GGA-PBE predicts that Zn₂STe (space group P3m1) (ordered P3m1 structure with 12% unlike-atom pairs) has a formation energy of -0.57 eV/atom.
GGA-PBEsol predicts that AlMn (space group P4/mmm) has a lattice constant a of 2.739 Å, a lattice constant c of 3.417 Å, a density of 5.308 g/cm³ and a mean distance to the nearest neighbour of 2.582 Å. Experimentally, AlMn (P4/mmm) has a = 2.77, c = 3.54 Å (τ, tetragonally distorted CsCl type). Experimentally, AlMn (τ (L1_0), P4/mmm) has a density of 5.2 g/cm³.